{"formula": "CHCHCHCHCH* + O* → CHCHCHCHC* + OH* on Co(0001)", "xc": "harmonic transition-state theory on rev-vdW-DF2", "remark": "this method missed its lab check on barriers", "log10(kf/s⁻¹) at 200 °C, per site at unit coverages": 2.3, "log10(kf/s⁻¹) at 300 °C, per site at unit coverages": 4.3, "log10(kf/s⁻¹) at 400 °C, per site at unit coverages": 5.6, "log10 of the reverse reaction rate per site in s⁻¹ at unit coverages and 300 °C": 5.3}
{"formula": "the reaction CHCHCHC* → CHCHC* + CH* on Pt(111)", "xc": "harmonic transition-state theory on r²SCAN+rVV10//rev-vdW-DF2", "remark": "the same calculation in rev-vdW-DF2 missed its lab check on barriers", "log10(k1/s⁻¹), forward step, T = 200 °C": 1.8, "log10(k1/s⁻¹), forward step, T = 300 °C": 3.7, "log10(k1/s⁻¹), forward step, T = 400 °C": 5.1, "log10 of the reverse reaction rate per site in s⁻¹ at unit coverages and 300 °C": 0.3}
{"formula": "the reaction RuHCl(CO)3* → RuCl(CO)3* + H* on Ru(0001)", "xc": "harmonic transition-state theory on r²SCAN+rVV10//rev-vdW-DF2", "remark": "the same calculation in rev-vdW-DF2 missed its lab check on barriers; a ligand is bound by another atom than usual", "log10(k1/s⁻¹), forward step, T = 200 °C": 10.5, "log10(k1/s⁻¹), forward step, T = 300 °C": 11.2, "log10(k1/s⁻¹), forward step, T = 400 °C": 11.7}
{"formula": "the reaction HF* → F* + H* on Si-terminated Mo3Si(110)", "xc": "harmonic transition-state theory on RPBE//rev-vdW-DF2", "log10(k1/s⁻¹), forward step, T = 200 °C": 7.8, "log10(k1/s⁻¹), forward step, T = 300 °C": 8.5, "log10(k1/s⁻¹), forward step, T = 400 °C": 8.9, "log10 of the reverse reaction rate per site in s⁻¹ at unit coverages and 300 °C": 1.3, "log10 of the probability of reaction per surface impingement from the gas at 300 °C": -5.6}
{"formula": "reaction Ni(CH2CHCH)(Cp)* → Ni(Cp)* + CH2CHCH* on Si-terminated NiSi2(111)", "xc": "harmonic transition-state theory on optB88-vdW//rev-vdW-DF2", "remark": "the same calculation in rev-vdW-DF2 missed its lab check on barriers; DFT didn't follow the whole path", "log10(k1/s⁻¹), forward step, T = 200 °C": 10.8, "log10(k1/s⁻¹), forward step, T = 300 °C": 11.2, "log10(k1/s⁻¹), forward step, T = 400 °C": 11.5, "log10 of the reverse reaction rate per site in s⁻¹ at unit coverages and 300 °C": 6.0}
{"formula": "reaction TiCl4* + H* → TiCl3* + HCl* on Si/Ti-terminated C54-TiSi2(131) (axes a < b < c)", "xc": "harmonic transition-state theory on r²SCAN+rVV10//rev-vdW-DF2", "remark": "the same calculation in rev-vdW-DF2 missed its lab check on barriers; only an estimate, as no saddle converged; a reactant or product has no intact minimum", "log10(kf/s⁻¹) at 200 °C, per site at unit coverages": 0.9, "log10(kf/s⁻¹) at 300 °C, per site at unit coverages": 3.1, "log10(kf/s⁻¹) at 400 °C, per site at unit coverages": 4.7}
{"formula": "elementary step *SiClOC(CH₃)(CHC(CH₃)(O)) → *acac + *SiCl over Si-terminated RhSi(011) (MnP-type cell with b < a < c)", "case": "acac: acetylacetonate", "xc": "harmonic transition-state theory on optB88-vdW//rev-vdW-DF2", "remark": "the same calculation in rev-vdW-DF2 missed its lab check on barriers", "log10(k1/s⁻¹), forward step, T = 200 °C": 0.7, "log10(k1/s⁻¹), forward step, T = 300 °C": 3.2, "log10(k1/s⁻¹), forward step, T = 400 °C": 4.9, "log10 of the reverse reaction rate per site in s⁻¹ at unit coverages and 300 °C": 11.9}
{"formula": "dissociation step cyclo[CH₂CH₂CHCHCH]_ads → CpH_ads + H_ads on the CoSi₂(111) slab terminated by Si", "xc": "harmonic transition-state theory on rev-vdW-DF2", "remark": "this method missed its lab check on barriers", "log10(k1/s⁻¹), forward step, T = 200 °C": 7.6, "log10(k1/s⁻¹), forward step, T = 300 °C": 8.7, "log10(k1/s⁻¹), forward step, T = 400 °C": 9.5, "log10 of the reverse reaction rate per site in s⁻¹ at unit coverages and 300 °C": 9.4}
{"formula": "reaction CH₂OH(a) → HCHO(a) + H(a) on δ-Ni₂Si(100), Ni termination, b < a < c axis convention", "xc": "harmonic transition-state theory on rev-vdW-DF2", "remark": "this method missed its lab check on barriers", "log10(k1/s⁻¹), forward step, T = 200 °C": 7.3, "log10(k1/s⁻¹), forward step, T = 300 °C": 8.3, "log10(k1/s⁻¹), forward step, T = 400 °C": 9.0, "log10 of the reverse reaction rate per site in s⁻¹ at unit coverages and 300 °C": 6.1}
{"formula": "dissociation step *CCN → *CN + *C on the Si-terminated (101̄2) facet of NbSi₂", "xc": "harmonic transition-state theory on RPBE//rev-vdW-DF2", "remark": "the surface itself rearranges", "log10(k1/s⁻¹), forward step, T = 200 °C": -1.4, "log10(k1/s⁻¹), forward step, T = 300 °C": 1.2, "log10(k1/s⁻¹), forward step, T = 400 °C": 3.0, "log10 of the reverse reaction rate per site in s⁻¹ at unit coverages and 300 °C": 5.6}
{"formula": "reaction Mo((CH3)3CN)2(HN(CH3)2)(NH2)* → Mo((CH3)3CN)2(NH2)* + HN(CH3)2* on Mo/N-terminated β-Mo2N(001)", "xc": "harmonic transition-state theory on RPBE//rev-vdW-DF2", "remark": "the program warned about an electronic state; the barrier may be too low, as DFT didn't follow the whole path", "log10(k1/s⁻¹), forward step, T = 200 °C": 7.9, "log10(k1/s⁻¹), forward step, T = 300 °C": 8.7, "log10(k1/s⁻¹), forward step, T = 400 °C": 9.2, "log10 of the reverse reaction rate per site in s⁻¹ at unit coverages and 300 °C": 1.8}
{"formula": "reaction WH2Cp2* + O* → WH2(cyclo[CCHCHCHCH])(Cp)* + OH* on W(110)", "xc": "harmonic transition-state theory on rev-vdW-DF2", "remark": "this method missed its lab check on barriers; the barrier may be far too high, as the path may not begin at the reactant's lowest pose", "log10(kf/s⁻¹) at 200 °C, per site at unit coverages": -5.4, "log10(kf/s⁻¹) at 300 °C, per site at unit coverages": -2.1, "log10(kf/s⁻¹) at 400 °C, per site at unit coverages": 0.2, "log10 of the reverse reaction rate per site in s⁻¹ at unit coverages and 300 °C": 2.0}
{"formula": "elementary step CH₃NH* → CH₂NH* + H* on the Al-terminated (110) surface of γ-TiAl", "xc": "harmonic transition-state theory on rev-vdW-DF2", "remark": "this method missed its lab check on barriers", "log10(k1/s⁻¹), forward step, T = 200 °C": -0.4, "log10(k1/s⁻¹), forward step, T = 300 °C": 1.9, "log10(k1/s⁻¹), forward step, T = 400 °C": 3.5, "log10 of the reverse reaction rate per site in s⁻¹ at unit coverages and 300 °C": 3.7}
{"formula": "the reaction CH2CHC(O)CHCC* → CHCHC(O)CHCC* + H* on Rh(211)", "xc": "harmonic transition-state theory on RPBE//rev-vdW-DF2", "log10(k1/s⁻¹), forward step, T = 200 °C": 8.6, "log10(k1/s⁻¹), forward step, T = 300 °C": 9.4, "log10(k1/s⁻¹), forward step, T = 400 °C": 10.0, "log10 of the reverse reaction rate per site in s⁻¹ at unit coverages and 300 °C": 9.4}
{"formula": "the reaction CH2CN* + O* → CHCN* + OH* on Mo(110)", "xc": "harmonic transition-state theory on rev-vdW-DF2", "remark": "this method missed its lab check on barriers", "log10(kf/s⁻¹) at 200 °C, per site at unit coverages": -3.4, "log10(kf/s⁻¹) at 300 °C, per site at unit coverages": -0.6, "log10(kf/s⁻¹) at 400 °C, per site at unit coverages": 1.4, "log10 of the reverse reaction rate per site in s⁻¹ at unit coverages and 300 °C": 6.4}
{"formula": "O–P bond scission of PO* to O* + P* over the Al/Co termination of CoAl(110)", "xc": "harmonic transition-state theory on RPBE//rev-vdW-DF2", "log10(k1/s⁻¹), forward step, T = 200 °C": 7.5, "log10(k1/s⁻¹), forward step, T = 300 °C": 8.3, "log10(k1/s⁻¹), forward step, T = 400 °C": 8.9, "log10 of the reverse reaction rate per site in s⁻¹ at unit coverages and 300 °C": 6.7}
{"formula": "cleavage of SiF₂CH₃* into CH₃* and SiF₂* on PtSi(011) terminated by Si (axis convention b < a < c)", "xc": "harmonic transition-state theory on r²SCAN+rVV10//rev-vdW-DF2", "remark": "the same calculation in rev-vdW-DF2 missed its lab check on barriers", "log10(k1/s⁻¹), forward step, T = 200 °C": -1.1, "log10(k1/s⁻¹), forward step, T = 300 °C": 1.2, "log10(k1/s⁻¹), forward step, T = 400 °C": 2.8, "log10 of the reverse reaction rate per site in s⁻¹ at unit coverages and 300 °C": -1.0}
{"formula": "the reaction Ti(CH3CH(CH3)O)4* → Ti(CH3CH(CH3)O)3* + CH3CH(CH3)O* on Al-terminated Al3Ti(110)", "xc": "harmonic transition-state theory on optB88-vdW//rev-vdW-DF2", "remark": "the same calculation in rev-vdW-DF2 missed its lab check on barriers", "log10(k1/s⁻¹), forward step, T = 200 °C": 5.5, "log10(k1/s⁻¹), forward step, T = 300 °C": 6.9, "log10(k1/s⁻¹), forward step, T = 400 °C": 7.9, "log10 of the reverse reaction rate per site in s⁻¹ at unit coverages and 300 °C": 6.2, "log10 of the probability of reaction per surface impingement from the gas at 300 °C": 0.0}
{"formula": "dissociation of adsorbed SiFI into adsorbed SiF and I on Ni/Si-terminated NiSi(010) (b < a < c setting)", "xc": "harmonic transition-state theory on r²SCAN+rVV10//rev-vdW-DF2", "remark": "the same calculation in rev-vdW-DF2 missed its lab check on barriers", "log10(k1/s⁻¹), forward step, T = 200 °C": 9.5, "log10(k1/s⁻¹), forward step, T = 300 °C": 10.1, "log10(k1/s⁻¹), forward step, T = 400 °C": 10.5, "log10 of the reverse reaction rate per site in s⁻¹ at unit coverages and 300 °C": 7.0}
{"formula": "reaction chd* → cyclo[CH2CHCHCHCHCH]* + H* on Si-terminated tetragonal MoSi2(112)", "case": "chd: 1,3-cyclohexadiene", "xc": "harmonic transition-state theory on optB88-vdW//rev-vdW-DF2", "remark": "the same calculation in rev-vdW-DF2 missed its lab check on barriers", "log10(k1/s⁻¹), forward step, T = 200 °C": 0.5, "log10(k1/s⁻¹), forward step, T = 300 °C": 2.9, "log10(k1/s⁻¹), forward step, T = 400 °C": 4.6, "log10 of the reverse reaction rate per site in s⁻¹ at unit coverages and 300 °C": 3.0, "log10 of the probability of reaction per surface impingement from the gas at 300 °C": 0.0}
{"formula": "reaction AlH(Cp)* → AlH* + (Cp)* on Al/Ir-terminated IrAl(110)", "xc": "harmonic transition-state theory on RPBE//rev-vdW-DF2", "remark": "only an estimate, as no saddle converged", "log10(k1/s⁻¹), forward step, T = 200 °C": 5.9, "log10(k1/s⁻¹), forward step, T = 300 °C": 7.3, "log10(k1/s⁻¹), forward step, T = 400 °C": 8.2, "log10 of the reverse reaction rate per site in s⁻¹ at unit coverages and 300 °C": 6.7}
{"formula": "the reaction Ru(C6H6)(chd)* → Ru(C6H6)* + chd* on Ru/Si-terminated CsCl-type RuSi(110)", "case": "chd: 1,3-cyclohexadiene", "xc": "harmonic transition-state theory on RPBE//rev-vdW-DF2", "remark": "only an estimate, as no saddle converged; the reactant is unbound in this method, so this means little", "log10(k1/s⁻¹), forward step, T = 200 °C": -19.7, "log10(k1/s⁻¹), forward step, T = 300 °C": -13.8, "log10(k1/s⁻¹), forward step, T = 400 °C": -9.7}
{"formula": "the reaction SiClN(C(CH3)(NCH3))(CH3)* → Me-amd* + SiCl* on Co/Si-terminated CoSi(100)", "case": "Me-amd: N,N'-dimethylacetamidinate", "xc": "harmonic transition-state theory on r²SCAN+rVV10//rev-vdW-DF2", "remark": "the same calculation in rev-vdW-DF2 missed its lab check on barriers; the slab's lower magnetic state isn't used", "log10(k1/s⁻¹), forward step, T = 200 °C": 12.3, "log10(k1/s⁻¹), forward step, T = 300 °C": 12.4, "log10(k1/s⁻¹), forward step, T = 400 °C": 12.4, "log10 of the reverse reaction rate per site in s⁻¹ at unit coverages and 300 °C": 9.3}
{"formula": "reaction Rh(C2H4)(Cp)* → Rh(C2H4)* + (Cp)* on Al/Rh-terminated RhAl(110)", "xc": "harmonic transition-state theory on optB88-vdW//rev-vdW-DF2", "remark": "the same calculation in rev-vdW-DF2 missed its lab check on barriers", "log10(k1/s⁻¹), forward step, T = 200 °C": 10.9, "log10(k1/s⁻¹), forward step, T = 300 °C": 11.4, "log10(k1/s⁻¹), forward step, T = 400 °C": 11.8, "log10 of the reverse reaction rate per site in s⁻¹ at unit coverages and 300 °C": 10.3}
{"formula": "the reaction cyclo[CCCCHCHCH]* → CCHCHCHCC* on Al-terminated RuAl(100)", "xc": "harmonic transition-state theory on r²SCAN+rVV10//rev-vdW-DF2", "remark": "the same calculation in rev-vdW-DF2 missed its lab check on barriers; only an estimate, as no saddle converged", "log10(k1/s⁻¹), forward step, T = 200 °C": -9.2, "log10(k1/s⁻¹), forward step, T = 300 °C": -5.3, "log10(k1/s⁻¹), forward step, T = 400 °C": -2.6, "log10 kb(300 °C) in s⁻¹, backward reaction": 6.4}
{"formula": "reaction Ni(CH2CHCH2)(Cp)* → Ni(CH2CHCH)(Cp)* + H* on Al/Ni-terminated NiAl(110)", "xc": "harmonic transition-state theory on RPBE//rev-vdW-DF2", "remark": "the reactant is unbound in this method, so this means little", "log10(k1/s⁻¹), forward step, T = 200 °C": -0.9, "log10(k1/s⁻¹), forward step, T = 300 °C": 1.3, "log10(k1/s⁻¹), forward step, T = 400 °C": 2.9}
{"formula": "reaction Ir(acac)(CO)* → Ir(CO)* + acac* on Si-terminated IrSi(011) (axes b < a < c)", "case": "acac: acetylacetonate", "xc": "harmonic transition-state theory on rev-vdW-DF2", "remark": "this method missed its lab check on barriers; the barrier may be far too high, as the path may not begin at the reactant's lowest pose", "log10(k1/s⁻¹), forward step, T = 200 °C": -2.0, "log10(k1/s⁻¹), forward step, T = 300 °C": 0.9, "log10(k1/s⁻¹), forward step, T = 400 °C": 2.9, "log10 of the reverse reaction rate per site in s⁻¹ at unit coverages and 300 °C": 2.6}
{"formula": "loss of one O atom from adsorbed CH₃O to the Ir(111) surface, leaving CH₃* and O*", "xc": "harmonic transition-state theory on optB88-vdW//rev-vdW-DF2", "remark": "the same calculation in rev-vdW-DF2 missed its lab check on barriers", "log10(k1/s⁻¹), forward step, T = 200 °C": -0.9, "log10(k1/s⁻¹), forward step, T = 300 °C": 1.6, "log10(k1/s⁻¹), forward step, T = 400 °C": 3.3, "log10 of the reverse reaction rate per site in s⁻¹ at unit coverages and 300 °C": -3.4}
{"formula": "loss of one O atom from adsorbed OCHC(O)O to the Cu(111) surface, leaving CHC(O)O* and O*", "xc": "harmonic transition-state theory on RPBE//rev-vdW-DF2", "log10(k1/s⁻¹), forward step, T = 200 °C": -12.4, "log10(k1/s⁻¹), forward step, T = 300 °C": -8.2, "log10(k1/s⁻¹), forward step, T = 400 °C": -5.2, "log10 of the reverse reaction rate per site in s⁻¹ at unit coverages and 300 °C": 6.0}
{"formula": "SiFN(CH₃)₂* → SiN(CH₃)₂* + F* on the Si-terminated tetragonal WSi₂(112) surface", "xc": "harmonic transition-state theory on RPBE//rev-vdW-DF2", "log10(k1/s⁻¹), forward step, T = 200 °C": 6.6, "log10(k1/s⁻¹), forward step, T = 300 °C": 7.8, "log10(k1/s⁻¹), forward step, T = 400 °C": 8.7, "log10 of the reverse reaction rate per site in s⁻¹ at unit coverages and 300 °C": 4.9}